Within rev-vdW-DF2//r2SCAN+rVV10, the reaction CoCp(CO)2 → Co(C5H5)(CO)* + CO (CoCp(CO)2 = dicarbonyl(cyclopentadienyl)cobalt) on methylated amorphous SiO2 (a model of SiOCH), with 2.8 Si-CH3 and 1.4 OH per nm² (1.45 nm² cell) (remark: r2SCAN+rVV10 missed its lab check on barriers; one patch of a glass that a learned potential made; the slab may have a lower form) is found to have an activation energy from the adsorbed state of 1.91 eV and a saddle-point energy relative to the isolated reactants of 1.28 eV.
Within r²SCAN, an O atom (bonded to 3 In and 1 Zn; to 2 In and 2 Zn without the defect; 2.66 Å from the defect) at interstitial H (charge -1; as H on metal; nearest metals Zn at 1.7 Å, In at 1.8 Å, Zn at 2.9 Å, Ga at 3.2 Å and In at 3.4 Å) in a-InGaZnO4 obtained at a quenching rate of 270 K ps⁻¹ (remark: such values missed their lab check; a learned potential made the glass; usually not the lowest form at this charge; includes a lasting rearrangement of the glass) is found to have a ¹⁷O quadrupole coupling C_Q (eQV_zz/h) of -2.71 MHz and a quadrupolar asymmetry parameter ηQ of 0.77.
Within rev-vdW-DF2, the reaction Al(acac)(CH3)* → Al(acac)* + CH3* on Al-terminated RuAl(100) (acac: acetylacetonate) (remark: this method puts whole depositions too far uphill) is found to have a surface reaction energy ΔE, each adsorbate in its own cell of 0.77 eV.
Within LAK on r2SCAN geometries, ZnO (space group P63mc) doped with 1.2×10²¹ cm⁻³ Cd (2.78% of the Zn sublattice) (periodic dopants in charge state q = 0, undoped lattice parameters from r2SCAN, w/o SOC) (remark: not checked against measurements) is found to have a theoretical host Eg without dopants of 1.465 eV and a theoretical lowest unoccupied minus highest occupied band energy in the doped supercell over the k-point set of 1.415 eV.
an As dangling bond (backed by one As, one Ga and one In) with O in place of the As near the interface of Al2O3 on As-terminated In0.5Ga0.5As(001) (0.9 Å inside the In0.5Ga0.5As from interface 1, where its top As-terminated (001) surface meets Al2O3) was studied in HISS (remark: one site in one model; a metastable level in HSE06; includes a wider rearrangement of the stack; the same calculation in HSE06 missed its lab check), where its E(-1/-2) − EV, with EV of In0.5Ga0.5As equals 0.08 eV.
Within r2SCAN+rVV10, a surface Ru atom (bonded to 9 Ru, and to N of the adsorbate; 0.1 Å above the adsorbate-free surface's top heavy atom; one of 2 alike) beside intact adsorbed Hf(NMe2)4 on bare Ru(0001) (coverage 0.99 per nm²) is found to have a shortest Ru–Ru bond of 2.63 Å, a d_max(Ru–Ru) of 2.88 Å and an interatomic distance of the Ru-N bond (substrate to adsorbate) of 2.22 Å.
Within HISS, trivalent Si center back-bonded to two Si atoms and one O atom near the interface of Si(001)/SiO2/HfO2 (0.5 Å into the Si from interface 4, the lower (001) face of Si against SiO2, total charge 0, reaction: Si-H + NH3 → Si-NH2 + H2) (remark: one path at one site in one model; the products have a lower arrangement; not checked against measurements) is found to have an Ea,rev of 1.17 eV.
Within rev-vdW-DF2, Ti(CH3CH(CH3)OH)(CH3CH(CH3)O)2(NH2) adsorbed on N/Ti-terminated TiN(100) is found to have a maximum C–O bond distance in the adsorbate of 1.48 Å and a r(Ti–N) within the adsorbate of 2.04 Å.
Within r2SCAN with HSE06 band edges, Fe on Si's site in zinc-blende GeSi (F-43m) (in the growth that favours it most, with chemical potentials relative to the elements of -0.84 eV for Fe and 0 eV for Si) (remark: not checked against measurements) is found to have a ΔEf(q = 0) with the Fermi energy at the VBM of 3.00 eV, a ΔEf(q = -1) with the Fermi energy at the VBM of 3.68 eV, a ΔEf(q = -2) with the Fermi energy at the VBM of 4.62 eV, a ΔEf(q = -3) with the Fermi energy at the VBM of 6.70 eV and a defect formation energy at mid-gap of 3.00 eV.
Within r2SCAN on r2SCAN+rVV10 geometries, a C atom (in C2H6N; bonded to 3 H and N; one of 2 alike) of the adsorbed product of the step Hf(NMe2)4 → Hf(NMe2)3* + NMe2* on bare anatase TiO2(101) (coverage 0.86 per nm²) (remark: the product may have lower forms) is found to have a Bader charge on C in the ground state of 0.42 e, a q_Bader(C) with the core hole (hole charge included) of -0.78 e, a gain in QTAIM electron population of the adsorbate due to the core hole (exaggerates the charge transfer) of 0.25 and a range of initial-state C 1s core-level shifts among like atoms (max − min) of 0.08 eV.
the gas-phase ion-pair formation e⁻ + SiCl(NMe2)2 → Si(NMe2)2⁺ + Cl⁻ + e⁻ was studied in PBE0-D3(BJ)//ωB97X-D3(BJ) (remark: not checked against measurements), where its 0 K thermochemical threshold energy equals 6.87 eV.
gaseous Ga(tBu) (name: (tert-butyl)gallium) was studied in ωB97M-V without VV10//ωB97X-D3(BJ), where its μ_tot equals 0.29 D.
Within r²SCAN, substitutional hydrogen on an oxygen site, H_O, in amorphous indium gallium zinc oxide (In:Ga:Zn = 1:1:4) (H attached to both Ga (1.60 Å) and In (2.21 Å), 2.56 Å from the closest O, charge state q = -1) (remark: a learned potential made the glass; this method's wavenumbers just missed their lab check) is found to have a wavenumber of the stiffest harmonic H mode of 1770 cm-1 and a net charge on H by Bader partitioning of -0.48 e.
Ga-doped SiGe (F-43m, 6.25% of Ge sites substituted, 1.5×10²¹ cm⁻³) (long-range-ordered alloy, regularly spaced neutral dopants, constrained to the pristine r2SCAN cell, no SO coupling) was studied in TASK on r2SCAN geometries (remark: not checked against measurements), where its relative band velocity at EF (doped/undoped, with the dopant-array band-folding correction) equals 1, its unfolded spectral weight at the Fermi wave vector kF equals 86 %, its projection of the band onto Ga atoms at the Fermi surface equals 8.0 % and its host band weight on the substitution site before doping (at the Fermi surface) equals 3.8 %.
Ag at the coincidence interface of Cu(111) with O-terminated α-quartz SiO2(0001) (one solute atom per 0.66 nm², matched at 4:1 surface cells, rotated by 0°, SiO2 strained by 2.8% and 2.8%) was studied in PBEsol (remark: not checked against measurements; an idealized interface, with no sites tried inside the SiO2), where its E_seg at the most favorable segregation site, relative to a substitutional site in bulk Cu (negative if bound) equals -0.25 eV.
Si at the Σ3 (112)[1-10] symmetric tilt grain boundary in fcc Rh (1.41 solute atoms per nm²) was studied in PBEsol (remark: the same calculation in r2SCAN missed its lab check), where its E_seg at the most stable site (reference: most stable site in bulk Rh, negative = bound) equals -0.43 eV.